Computed values

Task: estimate the r²SCAN result for CuPt₂Mo in P4/mmm, no. 123.
Answer: mean imaginary part of the interband dielectric function from 800 to 2500 nm 48

Task: estimate the r²SCAN result for Sn₃PtSc₃ in C2/m, no. 12.
Answer: mean imaginary part of the interband dielectric function from 800 to 2500 nm 32

Q: What does r2SCAN+rVV10 give for Zr₄GaSe₈ in R3̄m, no. 166?
A: The mean imaginary part of the interband dielectric function from 800 to 2500 nm is 3.2.

Task: estimate the r²SCAN result for Ag₂CeGe₂ in I4/mmm, no. 139.
Answer: mean imaginary part of the interband dielectric function from 800 to 2500 nm 31

Task: estimate the r²SCAN result for Pd₂LaP in Cmcm, no. 63.
Answer: mean imaginary part of the interband dielectric function from 800 to 2500 nm 22

Q: What does r2SCAN+rVV10 give for GeTaSe₄ in C2/m, no. 12?
A: The mean imaginary part of the interband dielectric function from 800 to 2500 nm is 14.

Q: What does r²SCAN give for PtZrMg in Pnma, no. 62?
A: The mean imaginary part of the interband dielectric function from 800 to 2500 nm is 35.

Task: estimate the r²SCAN result for Zr₄N₅ in C2/m, no. 12.
Answer: mean imaginary part of the interband dielectric function from 800 to 2500 nm 11

Task: estimate the r²SCAN result for La₆C₂NCl₃ in C2/m, no. 12.
Answer: mean imaginary part of the interband dielectric function from 800 to 2500 nm 13

Q: What does r²SCAN give for CuNi₅Ti₄ in P4/mmm, no. 123?
A: The mean imaginary part of the interband dielectric function from 800 to 2500 nm is 39.

Task: estimate the r²SCAN result for Mo₂V₅Ta in I4/mmm, no. 139.
Answer: mean imaginary part of the interband dielectric function from 800 to 2500 nm 36

Task: estimate the r²SCAN result for Ir₃VHf₄ in I4/mmm, no. 139.
Answer: mean imaginary part of the interband dielectric function from 800 to 2500 nm 40

Task: estimate the r²SCAN result for Zn₂Au₂Ni in C2/m, no. 12.
Answer: mean imaginary part of the interband dielectric function from 800 to 2500 nm 21

Q: What does r²SCAN give for AuPdIrLa₂ in P4/nmm, no. 129?
A: The mean imaginary part of the interband dielectric function from 800 to 2500 nm is 21.

Q: What does r²SCAN give for Pt₉PdY₂ in P4/mmm, no. 123?
A: The mean imaginary part of the interband dielectric function from 800 to 2500 nm is 48.

Q: What does r2SCAN+rVV10 give for CaZrBi2 in R-3m?
A: The mean imaginary part of the interband dielectric function from 800 to 2500 nm is 20.

Task: estimate the r²SCAN result for Pd₆Sb₂P in P6̄2m, no. 189.
Answer: mean imaginary part of the interband dielectric function from 800 to 2500 nm 27

Q: What does r²SCAN give for Zn₂Pd₃Mg₂ in Cmmm, no. 65?
A: The mean imaginary part of the interband dielectric function from 800 to 2500 nm is 31.

Q: What does r²SCAN give for Zn₅Ca₂Ge₃ in Ibam, no. 72?
A: The mean imaginary part of the interband dielectric function from 800 to 2500 nm is 31.

Q: What does r²SCAN give for InNbRh₂ in I4/mmm, no. 139?
A: The mean imaginary part of the interband dielectric function from 800 to 2500 nm is 28.

Task: estimate the r²SCAN result for BiNbTi₂ in P4/mmm, no. 123.
Answer: mean imaginary part of the interband dielectric function from 800 to 2500 nm 35

Task: estimate the r²SCAN result for InVRu₂ in P4/mmm, no. 123.
Answer: mean imaginary part of the interband dielectric function from 800 to 2500 nm 26

Task: estimate the r²SCAN result for BaCaGe4 in Immm.
Answer: mean imaginary part of the interband dielectric function from 800 to 2500 nm 22

Q: What does r²SCAN give for Ga₂Au₃Ag in C2/c, no. 15?
A: The mean imaginary part of the interband dielectric function from 800 to 2500 nm is 47.